Simulation summary

[DFT-r2SCAN] (10-14)-oriented BaZnC2O6 surface (space group R-3), O termination above O and CO, from the bulk band edges: ionization energy = 6.3 eV
[DFT-HSE06] Ba3TaAs3O (space group Pnma), (001) surface, ending in Ba3As over 2 As, from the bulk band edges: ionization energy = 3.5 eV
[DFT-HSE06] (023)-oriented GeNTe surface (space group C2/m), N termination above N, N, half a plane of Te and N, from the bulk band edges: ionization energy = 4.3 eV
[DFT-HSE06] DySBr (space group Pmmn), (013) surface, ending in Br over Dy, Br, 2 S, Dy and Br, from the bulk band edges (remark: 4f levels left out): ionization energy = 7.3 eV